First-principles data

formula; space group; system; method; ionization potential (IP) [eV]
Cs2MoOBr5; I4mm; (100) slab, film thickness 11.2 Å; r²SCAN+D3(BJ); 5.89
Ga3AlP3Sb; R3m; (11-20) slab, film thickness 7.9 Å; HSE06 hybrid DFT; 5.46
Cs2PdS2; Immm; (010) slab, film thickness 7.4 Å; r²SCAN+SOC; 3.54
FeAsSe; P21/c; (010) slab, film thickness 5.8 Å; r²SCAN+rVV10; 4.98
ScNbO4 (scandium orthoniobate); C2/m; (110) slab, film thickness 7.4 Å; HSE06 hybrid DFT; 8.03
Ca2MnBr6; -; ultrathin sheet; r²SCAN+rVV10; 6.87
Ca6S5; C2/m; (010) slab, film thickness 6.0 Å; WC; 3.46
Sr3Si2As4; C2/c; (001) surface, 12.4 Å film; DFT-LDA; 4.20